Computed values

compound & space group & theory & formation energy from the elements [eV per atom] & experiment \\
\hline
rhombohedral Li5Nd2Zn3Sb6 & R3m & r²SCAN & -0.71 & - \\
La3SbSe2 & P63/mmc & r2SCAN+rVV10 & -2.00 & - \\
tetragonal LiAg2VO4 & I-42m & r²SCAN & -1.66 & - \\
tetragonal CaAlSiF & P4/nmm & r²SCAN & -1.77 & - \\
monoclinic NiPdO(PO4) & C2/c & r2SCAN+U & -1.57 & - \\
Ti6HgTlN2 & Fm-3m & r²SCAN & -0.92 & - \\
monoclinic FeBe2B2 & C2/m & r²SCAN & 0.03 & - \\
orthorhombic Rb3SbS4 & Cmc2_1 & r²SCAN & -1.07 & - \\
monoclinic PtSeI & P2_1/m & r2SCAN+D4 & -0.27 & - \\
Pb(OH)2 & P21 & r2SCAN+rVV10 & -1.11 & Pb(OH)2 (phase not stated): formation enthalpy -515.9 kJ/mol (298 K, precipitated) \\
trigonal BaOs2O6 & P-31m & r²SCAN & -1.60 & - \\
orthorhombic LiIrF4 & P2_12_12 & r2SCAN+U & -2.10 & - \\